Calculated properties

r²SCAN molecular dynamics predicts that the recoil ejection of GeCl from the surface of Si0.5Ge0.5(100)-(2×1), with one H on each dimer atom, then modified (H replaced by Cl: 4.9 per nm²) (kick along the outward normal to the group GeCl as a whole, which has 2 Ge-Ge and 1 Ge-Si bonds to the surface and whose Ge lies 2.06 Å below the highest atom, 1.22 nm² cell at 0 K, one trajectory after a recoil of 7.038 eV) has a vertical displacement of GeCl at 16.19 fs of 0.56 Å, a vertical displacement of GeCl at 31.59 fs of 1.03 Å, a vertical displacement of GeCl at 51.39 fs of 1.53 Å, a vertical displacement of GeCl at 75.59 fs of 2.03 Å, a vertical displacement of GeCl at 101.99 fs of 2.51 Å and a vertical displacement of GeCl at 134.99 fs of 3.01 Å.